DFT results

| formula | case | method | remark | log10 k_des(200 °C) in s⁻¹ | log10 k_des(300 °C) in s⁻¹ | log10 k_des(400 °C) in s⁻¹ |
|---|---|---|---|---|---|---|
| Al(CH3)2F adsorbed on Al-terminated D023-ZrAl3(110) | - | detailed balance with unit sticking on RPBE//rev-vdW-DF2 | the same calculation in rev-vdW-DF2 missed its lab check on binding energies; some starts fell apart, so it may be short-lived | 10.6 | 11.9 | 12.8 |
| HCN/RuAl(110) with mixed Al/Ru termination | - | detailed balance with unit sticking on rev-vdW-DF2 | this method missed its lab check on binding energies | -6.7 | -2.6 | 0.3 |
| Al(N(CH3)2)F2 adsorbed on Al-terminated Ni2Al3(10-11) | - | detailed balance with unit sticking on RPBE//rev-vdW-DF2 | the same calculation in rev-vdW-DF2 missed its lab check on binding energies | -1.6 | 1.9 | 4.3 |
| Al(CH3CH(CH2)CH3)2(acac) adsorbed on Al-terminated NiAl(100) | acac: acetylacetonate | detailed balance with unit sticking on rev-vdW-DF2 | this method missed its lab check on binding energies | -15.5 | -9.1 | -4.6 |